HfO2 in Pca21
functional: DFT (PBEsol)
maximum first-shell bond length around hafnium: 2.214 angstrom

HfSiO4 (hafnium(IV) silicate) in No. 69
functional: DFT (PBEsol)
maximum first-shell bond length around hafnium: 1.937 angstrom